Calculated properties

orthorhombic Pmc2₁ MgZnO₂ with Zr at 1.3×10²¹ cm⁻³ on 6.25% of Zn sites (chemically ordered alloy, periodic neutral impurities, r2SCAN lattice of the undoped host, spin-orbit coupling neglected) was studied in DFT-r2SCAN (remark: not checked against measurements), where its E_V(doped) − E_V(undoped) with the host cores aligned equals -0.072 eV, its spectral weight retained by the valence band edge equals 83 % and its Zr contribution to the valence band maximum equals 0.1 %.
Within ωB97M-V//ωB97X-D3(BJ), the gas-phase dissociation LaCl2(OSiMe3) → LaCl(OSiMe3) + Cl (remark: not checked against measurements) is found to have a bond dissociation energy at 0 K of 5.37 eV.